DFT results

DFT-PBEsol run on MnMg4STe4 (space group No. 82), (100) surface plane, 4.9 Å thick film finished: valence band maximum below the vacuum level = 5.32 eV
DFT (LDA) run on SnGe3Se3Te (space group R3m), (11-20) surface, 4.0 Å film finished: valence band maximum below the vacuum level = 5.04 eV
DFT-r2SCAN run on ordered Ba0.5Ca0.5O (space group No. 62), (010) surface plane, 5.5 Å thick film finished: valence band maximum below the vacuum level = 2.64 eV
LAK run on CdGaNO (space group Pca21), (110) surface, 8.9 Å film finished: valence band maximum below the vacuum level = 5.55 eV
DFT-PBEsol run on GaBiSe3 (space group No. 11), (010) surface plane, 3.9 Å thick film finished: valence band maximum below the vacuum level = 5.85 eV
DFT-PBEsol run on RaTe, (110) film, about 13 Å thick finished: valence band maximum below the vacuum level = 3.80 eV
HSE06@PBE run on As2Se3 (arsenic triselenide) (space group No. 12), ultrathin sheet, thickness 1 layer finished: valence band maximum below the vacuum level = 5.34 eV
DFT-r2SCAN run on CoMn2O6, ultrathin sheet finished: valence band maximum below the vacuum level = 8.45 eV
SCAN+rVV10 run on CeCs2I6 (space group No. 225), (111) surface plane, 20.3 Å thick film finished: valence band maximum below the vacuum level = 6.01 eV
DFT-HSE06 run on CdBeSSe (space group No. 156), (11-20) surface plane, 5.7 Å thick film finished: valence band maximum below the vacuum level = 6.32 eV
optPBE-vdW run on ordered PtS1.5Se0.5, neutral sulfur vacancy (VS) (site 1 of 3) in a sheet, 36-atom simulation cell (remark: doubtful) finished: valence band maximum below the vacuum level = 5.78 eV
r2SCAN+D3(BJ) run on TiCl2 (space group R3m), sheet, 4 layers (remark: doubtful) finished: valence band maximum below the vacuum level = 4.37 eV